Calculated properties

[AM05] CdZnSr4O6 (C2/m) (remark: doubtful: it includes the strain energy of another functional's geometry): energy of mixing from Sr2ZnO3 and Sr2CdO3 in the Immm structure = -2.318 meV/atom